the CuFe2Ge2 (013) surface [Pmma] was studied in r²SCAN, where its specific surface energy equals 1.52 J m-2.
BeHg3Se4 [I-42m] was studied in r²SCAN, where its ρ_calc equals 7.47 g/cm3, its decomposition energy (negative if stable) equals 29 meV per atom and its cohesive energy per atom equals 2.31 eV atom⁻¹.
Y4Ga4O11 [P1] was studied in phonons at Γ and the response to a field (r2SCAN), where its AMSET input static dielectric constant ε_0 equals 22.0 and its effective energy of the polar optical phonons equals 66 meV.
Within r²SCAN, Nd6NpO12 [R-3] (remark: without scattering by spins) is found to have a BTE-calculated LTC along the a axis at 300 K using r2SCAN of 4.39 W m-1 K-1, a phonon thermal conductivity along b at 300 K from r²SCAN Boltzmann transport calculations of 4.39 W m-1 K-1, a κ_L,c(300 K) from DFT (r2SCAN) + phonon BTE of 5.53 W m-1 K-1, a κ_L (avg., isotopically pure, 300 K, r2SCAN-BTE) of 4.79 W m-1 K-1 and a r2SCAN Boltzmann-transport lattice thermal conductivity κ_l along the best-conducting direction at 300 K of 5.53 W m-1 K-1.
the V5P3 (10-10) surface [P63/mcm] was studied in r²SCAN, where its specific surface energy equals 1.74 J m-2.
Within r2SCAN with the gap of HSE06, with independent particles, Fe2TiO5 (iron(III) titanate) [Cmc21] is found to have a film extinction coefficient at 193 nm of 1.29, a refractive index n of the film at 193 nm of 2.25 and a film thickness required to reach an optical density of 3 at 193 nm of 81 nm.
Within r2SCAN+rVV10, anti-La2O3-type Mg3Sb2 is found to have a magnetic moment per atom of 0.00 μ_B/atom.
Within Boltzmann equation in r2SCAN, orthorhombic perovskite lanthanum indium oxide is found to have a relative coherence contribution to the lattice thermal conductivity at 300 K (BTE, r2SCAN) of 12.19 %, an anisotropy factor κ_lat(max)/κ_lat(min) at T = 300 K from the BTE with the r2SCAN meta-GGA of 1.02, a lowest principal lattice thermal conductivity at 300 K from the phonon Boltzmann equation with r2SCAN force constants of 3.90 W m-1 K-1, a mean fractional phonon linewidth ⟨Γ/ω⟩ at T = 300 K from r²SCAN of 3.3 % and a directionally averaged lattice thermal conductivity κ_L at 300 K from the r2SCAN phonon BTE of 3.94 W m-1 K-1.
Within AMSET without the carriers' screening of phonons (r2SCAN's bands fitted to HSE06's, with spin-orbit coupling), GaCdSbS [R3m] is found to have an electron mobility at 900 K (AMSET) of 133 cm² V⁻¹ s⁻¹, a peak n-type thermoelectric power factor S²σ at 900 K from AMSET of 8.5 μW/(cm K²), an n-type Seebeck coefficient S (10¹⁹ cm⁻³, 900 K, AMSET) of -213 uV/K, a peak dimensionless figure of merit for electron carriers at 900 K with an assumed phonon thermal conductivity κ_ph of 0.53, an AMSET-calculated n-type mobility at 900 K along the axis with the second-highest mobility of 116 cm² V⁻¹ s⁻¹ and an intrinsic electron–polar-phonon scattering rate at 900 K of 67.5 per ps.
The (100) surface of Cd(C6H6PO2)Cl·H2O [C2/c] was studied in r2SCAN+rVV10, where its valence band maximum below the vacuum level equals 6.17 eV.
the OsHo3O7 (110) surface [C2221] was studied in r²SCAN (remark: may be polar), where its specific surface energy equals 1.34 J m-2.
the ZnHf2N (011) surface [Cmcm] was studied in r²SCAN, where its specific surface energy equals 2.03 J m-2.